Calculated properties

When WO3 [P6322] is calculated with HSE06+BSE, the median energy of optical transitions is 4.229 eV. When TiCo2Ni [I-4m2, No. 119] is calculated with DFT-PBEsol, the N(E) within ~0.2 eV of E_F is 0.910 states/eV per atom, the average Fermi velocity is 2.389 10⁵ m/s, the spin polarization P close to the Fermi level is -52.48 % and the maximum site-projected spin moment is 1.150 μ_B. When MoCoPt2 [P4/mmm] is calculated with DFT-PBEsol, the mass per unit volume is 16.33 g cm⁻³, the average distance from each atom to its closest neighbor is 2.676 Å, the cell length a is 3.784 Å, the unit cell dimension c is 3.871 Å and the ⟨d⟩ from the Pt site to its 12 NNs is 2.696 Å. We ran DFT-PBEsol on Fe4MnPd3 [P4/mmm, No. 123] and found that its formation energy is 0.08 eV atom⁻¹. When Mg3Nb2S8 [C2/m, No. 12] is calculated with DFT-r2SCAN, the formation energy is -1.23 eV atom⁻¹. When Mn2Fe3Ge [P6_3/mmc, No. 194] is calculated with DFT-r2SCAN, the mass per unit volume is 7.319 g cm⁻³, the average distance from each atom to its closest neighbor is 2.494 Å, the cell length a is 4.849 Å, the unit cell dimension c is 7.800 Å and the ⟨d⟩ from the Fe site to its 12 NNs is 2.622 Å. When Gd2S2Te [P-3m1] (on the lattice of Ac2S2Te) is calculated with DFT-HSE06, the maximum site-projected spin moment is 6.879 μ_B. When Ca7Sb3O2 [I4/mmm] is calculated with DFT-HSE06, the formation energy is -1.71 eV atom⁻¹. When C2ZnN2Te2 [C2/m] (at 0.5 GPa) is calculated with HSE06+D3, the calculated electronic band gap is 1.35 eV. When Ba2Bi2O7 [C2/m] (-3.6% biaxial strain in the (010) plane) is calculated with DFT-r2SCAN, the V/N is 21.1 Å3/atom. When Ga2CS [I-42d] (on the lattice of Al2CS) is calculated with DFT (LDA), the conduction-band effective mass is 0.33 m0. We ran PET-OMat-S (machine-learned potential) on TaNb2Mo8 [C2/m, No. 12] (biaxially strained by +1% in the (001) plane) and found that its V/N is 16.6 Å3/atom.